compound, space group, system, functional, remark, result
a-InGaZnO (In:Ga:Zn = 2:1:1), -, "Zn atom (bonded to 4 O; 3.30 Å from the defect) at interstitial H (charge +1; as a hydroxyl; nearest metals Zn at 2.6 Å, In at 2.7 Å, In at 3.0 Å, In at 3.0 Å and In at 3.0 Å)", r²SCAN, "not checked against measurements; a learned potential made the glass; includes a lasting rearrangement of the glass; without the cell's charged background, about 0.2 eV higher per unit of positive charge; with the core hole its sign may differ", initial-state Zn 1s binding-energy shift (relative to its element's mean in the defect-free film) -0.35 eV; initial-state Zn 1s binding-energy shift (relative to the same atom without the defect) -0.15 eV
elementary step Al(C₂H₅)₃* → Al(C₂H₅)₂* + C₂H₅* on Al₃Sc(111) (Al/Sc termination) precovered with 6.9 Br per nm², -, 1.16 nm² cell, rev-vdW-DF2, this method missed its lab check on clean surfaces' barriers, activation barrier from the adsorbed reactant 1.11 eV; energy of the transition state relative to the gas-phase reactant 0.51 eV
"germanium-doped Hf₀.₇₅Zr₀.₂₅O₂ in the polar Pca2_1 phase, Ge on 3.12% of cation sites", -, "stress-free, one quasi-random Hf23Zr8GeO64 cell", r²SCAN+rVV10, not checked against measurements, lattice constant a 5.252 Å; lattice constant b 5.019 Å; lattice constant c 5.048 Å
InAl₃P₄, P4̄3m, "Mg substituting for Al, an ordered alloy", DD-RSH-CAM, not converged with the cell's size; this method missed its lab check on levels, zero phonon line (electron capture at charge 0) 2.35 eV; relaxation energy (electron capture at charge 0) 0.20 eV; mean phonon energy (electron capture at charge 0) 37 meV; lower bound on the Huang Rhys factor (electron capture at charge 0) 5.3; classical barrier to nonradiative capture (electron capture at charge 0) 5.92 eV; emission peak if radiative (electron capture at charge 0) 2.15 eV
a-InGaZnO (In:Ga:Zn = 1:1:2), -, "O atom (bonded to 1 In, 1 Ga and 1 Zn; 3.48 Å from the defect) at interstitial H (charge +1; as a hydroxyl; nearest metals In at 2.7 Å, In at 2.8 Å, Zn at 2.9 Å, Zn at 2.9 Å and Ga at 3.1 Å)", HSE06 on r²SCAN geometries, such values missed their lab check; a learned potential made the glass, quadrupole coupling C_Q of ¹⁷O 5.75 MHz
wurtzite GaN, P63mc, "Au on Ga's site, charge +1, spin 3/2, about C3v symmetry, nucleus: Ga with 4 N at 1.93 to 1.95 Å, 3.24 Å from the atom with the most spin, mean of 6 alike", r²SCAN on HSE06 geometries, -, quadrupole coupling eQVzz/h of ⁶⁹Ga 9.45 MHz; net spin on the atom (in its Voronoi cell) 0.002 electrons
(2×1)-reconstructed Ge(100) surface with one OH/H pair on every dimer and all OH on the same side of the row, -, "etch step (*Ge)2(*GeH)Ge(OH) + H2O(g) + H2O(g) → (*Ge)2Ge(OH)2 + *GeH2 + H2O(g) (H2O breaking the Ge-Ge dimer bond, with a second H2O as the proton's relay), at the Ge that starts bonded to O at 1.80, Ge at 2.44, Ge at 2.45 and Ge at 2.51 Å, whose 2.51 Å bond breaks, 1.28 nm² cell", r²SCAN+rVV10, the saddle covers only part of the step, zero-point correction to the activation barrier (from the adsorbed state) -0.14 eV; zero-point correction to the transition-state energy (relative to the separated reactants) 0.05 eV
amorphous indium-gallium oxide (1:1 In:Ga), -, "In atom (bonded to 5 O at 2.07 to 2.19 Å), defect-free, quenched sample 7", r²SCAN with semicore states, "such values missed their lab check, which had only other elements; a learned potential made the glass", quadrupole coupling C_Q of ¹¹⁵In 141 MHz
bare rutile SnO₂(110) slab, -, "etch step CCl4(g) → CCl3 (near the surface, with no covalent bond to it) + Cl (on 1 Sn), where the CCl3 is held as a cation (CCl4 breaking its C-Cl bond), 1.29 nm² cell", r²SCAN+rVV10, not checked against measurements; sensitive to the slab's thickness, activation barrier (from the adsorbed state) 0.38 eV; transition-state energy (relative to the separated reactants) -0.58 eV; overall barrier (largest rise from any state to a later one) 0.38 eV
"loss of one I atom from adsorbed SiI₃CH₃ to the Si/Ti-terminated Ti₅Si₃(0001) surface, leaving SiI₂CH₃* and I*", -, -, rev-vdW-DF2, not checked against measurements; the program warned about an electronic state, reaction energy (each species adsorbed separately) -3.39 eV
"surface SiH₃CH₃ splitting into CH₃ and SiH₃, all adsorbed, on Ni/Si-terminated NiSi(111) precovered with 2.6 PF₃ per nm²", -, 1.16 nm² cell, rev-vdW-DF2, not checked against measurements, reaction energy (each species adsorbed separately) -1.29 eV
Zn₂SnO₄, P4₁22, Co interstitial, r²SCAN with HSE06 band edges, a lower state may be missing; a further charge may be stable, lowest stable charge 0.00 e